Computed values

Hf₂S in P6₃/mmc
functional: DFT (PBEsol)
remark: doubtful
density of states N(E) averaged over approximately EF ± 0.2 eV: 0.456 states/eV per atom